First-principles data

B3LYP-D4/C-PCM run on intermediate in the aqueous cleavage of the Si-H bond of SiH2(SiH3)-H (a cluster model of silicon) by F⁻, 3 further explicit waters, etchant at 1 mol/L, associative path; at this point: adduct finished: Si–H(leaving group) distance = 1.561 Å, new Si–F bond length = 1.914 Å, angle between the newly formed bond and the leaving-group bond = 179 degrees
ωB97X-D3(BJ) run on reactant complex of the gas-phase reaction MoH2Cp2 + Si(OH)(OSiH3)3 → MoHCp2(OH) + SiH(OSiH3)3, singlet; second reactant: a molecular model of a lone silanol; surface modeled: silica finished: Si–H distance (bond formed in the reaction) = 2.92 Å, Si–H Mayer BO (bond made in the reaction) = 0.03